reaction Si2H6* → 2 SiH3* on Si-terminated CoSi2(111) precovered with 2.7 (Cp) per nm², supercell area of 1.49 nm² by harmonic transition-state theory on RPBE//rev-vdW-DF2 (remark: the barrier may be far too high, as the path may not begin at the reactant's lowest pose; the layer rearranges into a higher form than its reference, and a lower one may exist; the search may have missed a lower arrangement of the layer) => log10 of the reverse rate constant in s⁻¹ at 300 °C, per site at unit coverages -5.9, decadic logarithm of the reactive sticking coefficient at 300 °C in the absence of blocking by the layer -21.6
dissociation of adsorbed N2O into adsorbed N2 and O on O-precovered Mo(110) (10.7 O atoms per nm²), supercell area of 1.12 nm² by harmonic transition-state theory on RPBE//rev-vdW-DF2 (remark: the layer has a lower arrangement that the search missed; the layer rearranges into a higher form than its reference, and a lower one may exist) => log10 of the reverse rate constant in s⁻¹ at 300 °C, per site at unit coverages -19.2, decadic logarithm of the reactive sticking coefficient at 300 °C in the absence of blocking by the layer -0.7
reaction Ru(cymene)(chd)* + O* → Ru(chd)* + cyclo[C(CH(CH3)2)CHCHC(CH3)(O)CHCH]* on Ru(10-11), chd: 1,3-cyclohexadiene, cymene: p-cymene by harmonic transition-state theory on r2SCAN+rVV10//rev-vdW-DF2 (remark: the same calculation in rev-vdW-DF2 missed its lab check on barriers; an adsorbate's ring lies on the surface, and has nearly left its metal; the path may rise further; only an estimate, as no saddle converged) => log10 of the reverse rate constant in s⁻¹ at 300 °C, per site at unit coverages -22.9
HCOOH* → CHOH* + O* on Rh(211) precovered with 5.6 Cl/nm², supercell area of 1.07 nm² by harmonic transition-state theory on RPBE//rev-vdW-DF2 (remark: the barrier may be too high, as the path starts above the reactants' lowest state) => log10 of the reverse rate constant in s⁻¹ at 300 °C, per site at unit coverages 6.4, decadic logarithm of the reactive sticking coefficient at 300 °C in the absence of blocking by the layer -24.6
SiCl2* → SiCl* + Cl* on Si-terminated Mo3Si(110) with 14.8 Si/nm² preadsorbed, supercell area of 1.35 nm² by harmonic transition-state theory on r2SCAN+rVV10//rev-vdW-DF2 (remark: the same calculation in rev-vdW-DF2 missed its lab check on clean surfaces' barriers; the surface itself rearranges; the layer rearranges into a higher form than its reference, and a lower one may exist; the layer has a lower arrangement that the search missed) => log10 of the reverse rate constant in s⁻¹ at 300 °C, per site at unit coverages 8.6
SiH3CH3* → CH3* + SiH3* on the (111) face of NiSi, Ni/Si-terminated, with 6.9 Cl nm⁻² preadsorbed, supercell area of 1.16 nm² by harmonic transition-state theory on rev-vdW-DF2 (remark: this method missed its lab check on clean surfaces' barriers; the layer rearranges into a higher form than its reference, and a lower one may exist; the barrier may be too high, as the path starts above the reactants' lowest state; the saddle has no imaginary mode on a rigid slab) => log10 of the reverse rate constant in s⁻¹ at 300 °C, per site at unit coverages -5.7
the reaction MoF5* + SiI3* → MoF4* + SiFI3* on Si-terminated Mo5Si3(110) by harmonic transition-state theory on r2SCAN+rVV10//rev-vdW-DF2 (remark: the same calculation in rev-vdW-DF2 missed its lab check on barriers; a lower minimum than the products' lies just after the saddle) => log10 of the reverse rate constant in s⁻¹ at 300 °C, per site at unit coverages 10.9
CH3OH* → CH3O* + H* on Ir(211) precovered with 12.8 F/nm², supercell area of 1.09 nm² by harmonic transition-state theory on r2SCAN+rVV10//rev-vdW-DF2 (remark: the same calculation in rev-vdW-DF2 missed its lab check on clean surfaces' barriers; the layer rearranges into a higher form than its reference, and a lower one may exist; the barrier may be far too high, as the path may not begin at the reactant's lowest pose) => log10 of the reverse rate constant in s⁻¹ at 300 °C, per site at unit coverages 5.8
H2* → 2 H* on Si-terminated tetragonal WSi2(112) with 9.6 N atoms per nm² preadsorbed, supercell area of 1.24 nm² by harmonic transition-state theory on optB88-vdW//rev-vdW-DF2 (remark: the same calculation in rev-vdW-DF2 missed its lab check on clean surfaces' barriers; the surface itself rearranges; the layer has a lower arrangement that the search missed; counts from the reactant's rearranged layer; the top may be too high, as its layer is in a higher form than the reactant's; may include a further rebuilding of the surface) => log10 of the reverse rate constant in s⁻¹ at 300 °C, per site at unit coverages -24.5
Pt(CH3)2(CO)2* dissociation to Pt(CH2)(CH3)(CO)2* + H* at the (111) surface of platinum by harmonic transition-state theory on r2SCAN+rVV10//rev-vdW-DF2 (remark: the same calculation in rev-vdW-DF2 missed its lab check on barriers; a bond is so stretched that an adsorbate may be little more than its pieces; a ligand is bound by another atom than usual) => log10 of the reverse rate constant in s⁻¹ at 300 °C, per site at unit coverages 2.0
the reaction CO* → C* + O* on Al/Co-terminated CoAl(110) precovered with 6.6 O per nm², 0.91 nm² cell by harmonic transition-state theory on optB88-vdW//rev-vdW-DF2 (remark: the same calculation in rev-vdW-DF2 missed its lab check on clean surfaces' barriers) => log10 of the reverse rate constant in s⁻¹ at 300 °C, per site at unit coverages -0.7
the reaction Si2H6* → 2 SiH3* on Si-terminated NbSi2(10-12) precovered with 3.9 N(CH3)2 per nm², 1.53 nm² cell by harmonic transition-state theory on rev-vdW-DF2 (remark: this method missed its lab check on clean surfaces' barriers; the layer rearranges into a higher form than its reference, and a lower one may exist; an earlier saddle may be higher) => log10 of the reverse rate constant in s⁻¹ at 300 °C, per site at unit coverages 6.0, decadic logarithm of the reactive sticking coefficient at 300 °C in the absence of blocking by the layer -3.7
the reaction CH3CHCH2NCH3* → CH3CHCHNCH3* + H* on Al/Cu-terminated θ-CuAl2(101) by harmonic transition-state theory on rev-vdW-DF2 (remark: this method missed its lab check on barriers) => log10 of the reverse rate constant in s⁻¹ at 300 °C, per site at unit coverages 4.4
reaction NiCp(NO)* + H* → Ni(NO)* + CpH* on Al-terminated Ni2Al3(10-11) by harmonic transition-state theory on RPBE//rev-vdW-DF2 (remark: a ligand is bound by another atom than usual; probably too high; only an estimate, as no saddle converged) => log10 of the reverse rate constant in s⁻¹ at 300 °C, per site at unit coverages -6.5
reaction SiCH3* + H* → CH4* + Si* on Si-terminated tetragonal MoSi2(112) precovered with 14.5 O per nm², supercell area of 1.24 nm² by harmonic transition-state theory on rev-vdW-DF2 (remark: this method missed its lab check on clean surfaces' barriers; the surface itself rearranges; the layer rearranges into a higher form than its reference, and a lower one may exist; the layer has a lower arrangement that the search missed; may include a further rebuilding of the surface) => log10 of the reverse rate constant in s⁻¹ at 300 °C, per site at unit coverages -3.4
the reaction SiBr2* → SiBr* + Br* on Sc/Si-terminated ScSi(010) (axes c < a < b) by harmonic transition-state theory on r2SCAN+rVV10//rev-vdW-DF2 (remark: the same calculation in rev-vdW-DF2 missed its lab check on barriers; an adsorbate has partly split; no saddle was found on the path) => log10 of the reverse rate constant in s⁻¹ at 300 °C, per site at unit coverages 0.3
the reaction Al(EtCp)Cl* → AlCl* + (EtCp)* on Al/Ru-terminated RuAl(110) by harmonic transition-state theory on optB88-vdW//rev-vdW-DF2 (remark: the same calculation in rev-vdW-DF2 missed its lab check on barriers) => log10 of the reverse rate constant in s⁻¹ at 300 °C, per site at unit coverages 9.6
reaction Si3H8* → SiH3SiH2* + SiH3* on Si-terminated MnP-type RhSi(011) (axes b < a < c) precovered with 4.4 CH2CHCH2 per nm², supercell area of 1.58 nm² by harmonic transition-state theory on r2SCAN+rVV10//rev-vdW-DF2 (remark: the same calculation in rev-vdW-DF2 missed its lab check on clean surfaces' barriers; the layer rearranges into a higher form than its reference, and a lower one may exist; no saddle, and the path may rise further) => log10 of the reverse rate constant in s⁻¹ at 300 °C, per site at unit coverages -20.9
reaction Al(CH3)3* → Al(CH3)2* + CH3* on Al/Rh-terminated RhAl(110) precovered with 7.9 CH3 per nm², supercell area of 1.01 nm² by harmonic transition-state theory on optB88-vdW//rev-vdW-DF2 (remark: the same calculation in rev-vdW-DF2 missed its lab check on clean surfaces' barriers; the barrier may be too high, as the path starts above the reactants' lowest state) => log10 of the reverse rate constant in s⁻¹ at 300 °C, per site at unit coverages 8.9, decadic logarithm of the reactive sticking coefficient at 300 °C in the absence of blocking by the layer -18.4
reaction Co(tmeda)(CH3)Cl* → Co(tmeda)Cl* + CH3* on Co(0001), tmeda: tetramethylethylenediamine by harmonic transition-state theory on r2SCAN+rVV10//rev-vdW-DF2 (remark: the same calculation in rev-vdW-DF2 missed its lab check on barriers; a pose with a barely broken bond is lower; only an estimate, as no saddle converged) => log10 of the reverse rate constant in s⁻¹ at 300 °C, per site at unit coverages 2.7
CH2CCH2–H bond-breaking step CH2CHCH2* → CH2CCH2* + H* on Ni-terminated δ-Ni2Si(100) (b < a < c) with 1.9 Cl nm⁻² preadsorbed, supercell area of 1.05 nm² by harmonic transition-state theory on RPBE//rev-vdW-DF2 (remark: the layer rearranges into a higher form than its reference, and a lower one may exist) => log10 of the reverse rate constant in s⁻¹ at 300 °C, per site at unit coverages 11.0
Ta(CH3)3Cl2* + NH2* formation from Ta(CH3)3(NH2)Cl2* on the (10-11) plane of ε-TaN with a terminating N layer by harmonic transition-state theory on r2SCAN+rVV10//rev-vdW-DF2 (remark: the same calculation in rev-vdW-DF2 missed its lab check on barriers; the barrier may be too low, as DFT didn't follow the whole path) => log10 of the reverse rate constant in s⁻¹ at 300 °C, per site at unit coverages -4.1
reaction Al(CH3CH(CH2)CH3)3Cl* + TiCpCl2* → Al(CH3CH(CH2)CH3)2Cl* + Ti(CH3CH(CH2)CH3)CpCl2* on Al-terminated Al3Ti(110) by harmonic transition-state theory on RPBE//rev-vdW-DF2 (remark: an adsorbate's ring lies on the surface, and has nearly left its metal; further bonds break past the saddle) => log10 of the reverse rate constant in s⁻¹ at 300 °C, per site at unit coverages 2.6
surface reaction Si3H8* → SiH3SiH2SiH2* + H* over CoSi(100) (Co/Si termination) at an iPr-amd coverage of 1.3 per nm², 1.56 nm² cell, iPr-amd: N,N'-diisopropylacetamidinate by harmonic transition-state theory on optB88-vdW//rev-vdW-DF2 (remark: the same calculation in rev-vdW-DF2 missed its lab check on clean surfaces' barriers; no saddle, as the path falls straight to the products) => log10 of the reverse rate constant in s⁻¹ at 300 °C, per site at unit coverages 11.9, decadic logarithm of the reactive sticking coefficient at 300 °C in the absence of blocking by the layer 0.0